{"formula": "AgAlO2", "sg": "P6_3/mmc", "case": "+3.38% shear strain between [11-20] and [0001]", "xc": "PBEsol", "lowest optical phonon at the zone centre (negative if imaginary) [cm⁻¹]": 50.69, "mean lattice thermal conductivity at 300 K [W/(m K)]": 39.76, "lattice thermal conductivity across the c axis at 300 K [W/(m K)]": 43.32, "lattice thermal conductivity along the c axis at 300 K [W/(m K)]": 32.62, "mean lattice thermal conductivity at 300 K with a single isotope of each element [W/(m K)]": 40.27}